The Mn_W defect in inverse trirutile WV₂O₆ (1 out of 4) was studied in HSE06 hybrid DFT, where its cell spin magnetic moment equals 17 μ_B and its highest spin moment of any atom equals 3.734 μ_B.

Within HSE06 hybrid DFT, the I_Te defect (6-fold site) in Rb₂SnTe₅ (Fmmm, No. 69) (1 out of 20) is found to have a theoretical largest energy gap near the Fermi level of 0.637 eV and a theoretical occupied-unoccupied gap of 0.000 eV.